Calculated properties

crystal & symmetry & system & method & remark & result \\
\hline
Sn₂Si₂CGe₃ & No. 8 & - & PET-OMAD-S (machine-learned potential) & - & shear modulus (Hill average) 39.36 GPa; Young's modulus (Hill average) 100.5 GPa; Poisson's ratio (Hill average) 0.277; Vickers hardness (empirical estimate) 5.944 GPa; longitudinal speed of sound in a polycrystal 5.001 km/s; transverse speed of sound in a polycrystal 2.776 km/s \\
SrBaF₄ & No. 123 & - & MS1 & - & mean electron mass 0.57 m_e \\
VNi & No. 221 & - & PBEsol+DMFT & - & largest lasting moment of a d shell in the paramagnet 0.984 μB; largest instantaneous moment of a d shell 2.162 μB; mass enhancement of the quasiparticles 1.915 \\
SbGa₂B₂P₅ & No. 160 & P = 1.5 GPa & r²SCAN+D4+SOC & - & density of states within about 0.2 eV of the Fermi level 0.226 states/eV per atom \\
Cu₂SbTe & No. 187 & - & PBEsol & - & phonon-limited resistivity at 300 K 11.4 μΩ cm \\
SnSi₆C₂Ge₅ & No. 160 & - & optB88-vdW & doubtful: it includes the strain energy of another functional's geometry & energy of formation 0.27 eV/atom \\
SnO₂ & No. 61 & under biaxial strain of +1.5% in the (001) plane, other dimensions fixed & CAM-B3LYP & doubtful: this method may have relaxed the cell to another structure than the given one & lowest optical phonon at the zone centre (negative if imaginary) 69.39 cm⁻¹ \\
Zr₃Sb₂ & No. 166 & - & LDA & - & energy of formation -0.54 eV/atom \\
phi-In₂Ag & - & under biaxial strain of -3% in the (001) plane, other dimensions fixed & LDA (VWN) & - & density of states within about 0.2 eV of the Fermi level 0.370 states/eV per atom \\
SnInSb & No. 156 & using the AuSnSb cell parameters & HSE06 & - & calculated band gap 0.00 eV \\
MnFrBr₂Cl & No. 63 & - & HSE06 & not the ground state & net moment 1.00 μB/atom \\
CoIrYSi₂ & No. 119 & - & PBEsol & - & lowest optical phonon at the zone centre (negative if imaginary) 141.9 cm⁻¹; resistivity from phonons at 300 K (in the basal plane) 25.84 μΩ cm; resistivity from phonons at 300 K (along c) 11.64 μΩ cm; electron-phonon coupling constant λ 0.303; electrons' mean free path at 300 K 9.438 nm \\
Pb₆S₂Te₃Se & No. 38 & - & PET-MAD-S 1.6 (machine-learned potential) & - & highest zone-centre vibration of the computed cell 175.6 cm⁻¹ \\
ScAgCdTe₃ & No. 1 & - & PBEsol & - & volume 33.2 Å³/atom \\
InNbHf₂C & No. 123 & - & LDA & - & calculated band gap 0.00 eV \\
Ge₂BiSbTe₅ & No. 8 & - & MACE-MPA-0 (machine-learned potential) & - & lowest optical phonon at the zone centre (negative if imaginary) -79.90 cm⁻¹ \\